{"formula": "KBe2BO3F2", "sg": "R32", "case": "Ra substituting for K, 1 in 4", "xc": "r2SCAN meta-GGA", "substitutional energy [eV]": 1.2}
{"formula": "In2CuAgTe4", "sg": "#121", "xc": "r2SCAN meta-GGA", "C44 [GPa]": 24.51, "polycrystalline Poisson's ratio ν (Hill average)": 0.327, "v_L (polycrystal) [km s⁻¹]": 3.423, "speed of sound (shear waves, polycrystal) [km s⁻¹]": 1.734, "elastic-constant Debye temperature T_D [K]": 182.2}
{"formula": "Be4B", "sg": "#129", "case": "(1 0 0) surface plane, 6.7 Å thick film", "xc": "r2SCAN meta-GGA", "⟨d_NN⟩ [angstrom]": 1.947, "film thickness measured between the outermost atomic centers [angstrom]": 5.388, "minimum interatomic distance [angstrom]": 1.894}
{"formula": "MnCoAl12", "sg": "Amm2", "xc": "DFT-LDA", "average DOS within approximately ±0.4 eV of the Fermi level [states/eV per atom]": 0.347}
{"formula": "MgAuAg3", "sg": "C2/c", "xc": "DFT (PBEsol)", "average DOS within approximately ±0.4 eV of the Fermi level [states/eV per atom]": 0.271}
{"formula": "AlTi4", "sg": "#74", "xc": "mBEEF", "average DOS within approximately ±0.2 eV of the Fermi level [states/eV per atom]": 1.134}
{"formula": "Pb4BaSe5", "sg": "#71", "xc": "r2SCAN meta-GGA", "remark": "doubtful", "hole effective mass m_h* harmonically averaged over directions [m0]": 0.278}
{"formula": "Sn2SrAs2", "sg": "#166", "case": "(11-20) surface plane, 6.3 Å thick film", "xc": "r2SCAN meta-GGA", "IP [eV]": 4.0}
{"formula": "BiGa4In", "sg": "#191", "xc": "PET-OMat-S (machine-learned potential)", "remark": "doubtful: it relaxed to a cell whose proportions differ from the given one's by over 8%", "formation energy per atom [eV atom⁻¹]": 0.1}
{"formula": "Mg3Y4Bi", "sg": "R-3m", "case": "(11-20) surface, 5.3 Å film", "xc": "HSE12s", "calculated E_g [eV]": 0.0}
{"formula": "RbLi2BiCl6", "sg": "R-3", "case": "(11-20) surface, 13.1 Å film", "xc": "HISS", "remark": "doubtful: the cells may differ in a second way, such as a distortion that only some of them made, so their differences needn't come from the stated change", "IP [eV]": 8.1}
{"formula": "Cd3Hg5Se8", "sg": "Pm", "case": "Zn substituting for Cd (site 1 of 3), 1 in 6", "xc": "AM05", "remark": "doubtful: it includes the strain energy of another functional's geometry", "substitutional energy [eV]": 0.0}
{"formula": "K2VBr6", "sg": "Fm-3m", "case": "neutral V vacancy, 36-atom cell, from the pure elements", "xc": "DFT-LDA", "remark": "doubtful: it includes the strain energy of another functional's geometry", "formation enthalpy [eV]": 6.9}
{"formula": "In7ScN8", "sg": "#12", "case": "O_N center (site 1 of 4), 1/16 substitution", "xc": "r2SCAN meta-GGA", "substitutional energy [eV]": -2.2}
{"formula": "Cu3Pt4Cr", "sg": "#12", "case": "Ni_Cu center (next to 4 Cr and 8 Pt), 1/12 substitution", "xc": "DFT (PBEsol)", "remark": "doubtful: the average over energy may be far from the value at the Fermi level itself, and can even change the other way", "degree of spin polarisation around E_F [%]": 27.02}
{"formula": "InIr2Mg", "sg": "#123", "case": "H_i[0] center, 32-atom cell, μ_i = μ_i(pure element)", "xc": "r²SCAN+SOC", "remark": "doubtful: it includes the strain energy of another functional's geometry", "formation enthalpy [eV]": -0.2}
{"formula": "Sn2Au3Pd2", "sg": "#12", "xc": "vdW-DF3-opt2", "remark": "doubtful: it includes the strain energy of another functional's geometry", "formation energy per atom [eV atom⁻¹]": -0.3}
{"formula": "MgCs4AsP", "sg": "#160", "xc": "r²SCAN+D3(BJ)", "remark": "doubtful: it includes the strain energy of another functional's geometry", "ΔE_mix vs. R-3m Cs4MgAs2 and R-3m Cs4MgP2 [meV atom⁻¹]": 0.625}
{"formula": "CuAgBa2", "sg": "#160", "case": "(11-20) surface plane, 4.6 Å thick film", "xc": "r2SCAN meta-GGA", "surface energy γ [J/m²]": 0.5}
{"formula": "α-NiMoO4", "sg": "C2/m", "xc": "HSE06 hybrid DFT", "formation energy per atom [eV atom⁻¹]": -1.8, "experimental value": "formation enthalpy = -251.3 kcal/mol, or -1.816 eV/atom (298 K)"}
{"formula": "AlIn7P2Sb6", "sg": "#6", "case": "Ti_In center (site 3 of 7), 1/14 substitution", "xc": "r2SCAN meta-GGA", "remark": "doubtful", "substitutional energy [eV]": 0.4}
{"formula": "RuTi4", "sg": "#166", "case": "(11-20) surface plane, 8.8 Å thick film", "xc": "r2SCAN meta-GGA", "average DOS within approximately ±0.2 eV of the Fermi level [states/eV per atom]": 1.163}
{"formula": "In2AlAs3", "sg": "Imm2", "case": "(010) surface, 18.9 Å film", "xc": "DFT (PBEsol)", "calculated E_g [eV]": 0.7}
{"formula": "AuAgCuIn3", "sg": "C2/m", "case": "(110) surface, 14.1 Å film", "xc": "vdW-DF-cx", "calculated E_g [eV]": 0.0}
{"formula": "Ta2W3Mo4", "sg": "P-3m1", "xc": "r²SCAN+SOC", "remark": "doubtful", "average DOS within approximately ±0.2 eV of the Fermi level [states/eV per atom]": 0.336}
{"formula": "MoWSSe3", "case": "atomically thin sheet", "xc": "r²SCAN+rVV10", "remark": "doubtful", "IP [eV]": 5.8}
{"formula": "AlPtMn", "sg": "#194", "case": "(11-20) surface plane, 6.4 Å thick film", "xc": "DFT (PBEsol)", "⟨d_NN⟩ [angstrom]": 2.530, "film thickness measured between the outermost atomic centers [angstrom]": 4.535, "minimum interatomic distance [angstrom]": 2.416}
{"formula": "AuCu3-type Tl3Y", "case": "(1 1 1) surface plane, 5.4 Å thick film", "xc": "HSE06 hybrid DFT", "remark": "doubtful: it includes the strain energy of another functional's geometry", "surface energy γ [J/m²]": 0.6}
{"formula": "Zn8SSe7", "sg": "#156", "case": "V_Zn[0] center (site 1 of 8), 48-atom cell, μ_i = μ_i(pure element)", "xc": "HSE06 hybrid DFT", "remark": "doubtful: it includes the strain energy of another functional's geometry", "formation enthalpy [eV]": 4.5}
{"formula": "Pd2GeO6", "case": "V_O[0] center (next to 2 Ge and 1 Pd) in a sheet, 27 atoms per supercell", "xc": "HISS", "remark": "doubtful", "E_vac − E_CBM [eV]": 6.0}
{"formula": "PdCsBr3", "sg": "#15", "case": "(1 1 0) surface plane, 12.7 Å thick film", "xc": "HSE06 hybrid DFT", "E_vac − E_CBM [eV]": 3.7}
{"formula": "Ga5Ba6O", "sg": "#167", "case": "V_Ga[0] center (4-fold site), 24 atoms per supercell", "xc": "rev-vdW-DF2", "remark": "doubtful: the average over energy may be far from the value at the Fermi level itself, and can even change the other way", "average DOS within approximately ±0.4 eV of the Fermi level [states/eV per atom]": 0.630}